At the harmonic transition-state theory on RPBE//rev-vdW-DF2 level, the dissociation of adsorbed AlH(CH3)2 into adsorbed AlH(CH3) and CH3 on the Al/Ni-terminated NiAl(110) surface bearing 2.4 acetylacetonate (acac) per nm² (1.64 nm² cell, acac: acetylacetonate) shows a log10 of the backward rate constant in site⁻¹ s⁻¹ at 300 °C and unit coverages of 6.3 and a log10(reaction probability per collision from the gas) at 300 °C, site blocking by the layer ignored of -8.1.